Hf3Ba3As5P [Cm] by DFT-r2SCAN -> mean distance from As to its 3 nearest neighbours 2.769 Å, mean distance from P to its 3 nearest neighbours 2.684 Å
Cs2Ga2As2O [C2/m] by DFT-r2SCAN -> mean distance from As to its 3 nearest neighbours 2.534 Å
As2PTe3 [Cm] by r2SCAN+D3(BJ) -> mean distance from As to its 3 nearest neighbours 2.708 Å, mean distance from P to its 3 nearest neighbours 2.622 Å